Within vdW-DF2, ordered Na0.25Li0.75AuBr2 (R-3m, rhombohedral) (remark: doubtful: it includes the strain energy of another functional's geometry) is found to have an energy of mixing from LiAuBr2 and NaAuBr2 in the R-3m structure of 2.938 meV/atom.